Computed values

M-yttrium orthotantalate, (110) face, 9.5 Å thick film / HSE / specific surface energy 1.11 J/m^2
SrMgPd4Sn2 (space group R-3m), (11-20) surface, 9.0 Å film / HSE12s (remark: doubtful: it includes the strain energy of another functional's geometry) / specific surface energy 0.91 J/m^2